At the MS1 level, rhombohedral KZn₂BO₃Br₂ (R32, #155) shows a volume of 23.0 Å³ per atom. At the DFT (PBEsol) level, LuScB2O6 (R-3) (+1% uniaxial strain along [0001], other dimensions held) shows an energy relative to the unstrained cell of 0.610 meV/atom and a uniaxial stress, positive in tension of 1.844 GPa.